near-interface O vacancy with 2 N substituted for 2 O beside it, for amorphous HfO2 on amorphous InGaZn4O7, at a depth of 0.2 Å in amorphous HfO2 from interface 1 by TASK (remark: one site in one model; a metastable level in HSE06; the glass itself may hold the carrier; involves a charge at which two N have bonded as N2 or its anion; the defect moves or rebonds away from this site; its depth differs with its charge; the same calculation in HSE06 missed its lab check) => transition level above valence band of amorphous InGaZn4O7 (+5/+4) 2.04 eV